As dangling bond with three Ga back bonds close to the interface of HfO₂ on (110) GaAs, 1.2 Å into the GaAs from interface 2, the lower (110) face of GaAs against HfO2, total charge +1, reaction: among the atoms of As-H + H on an anion, a step that breaks As-H and O-H and forms As-H and As-H
functional: HSE06 hybrid DFT
remark: one path at one site in one model; a more direct path may be much lower; not checked against measurements
energy of the transition state relative to the neutral dangling bond alone, H2 in the gas and a hole at the valence edge of GaAs: 0.93 eV